DFT results

Task: estimate the r²SCAN result for CrGe2 (space group P6_222).
Answer: cell volume per atom 13.6 Å³/atom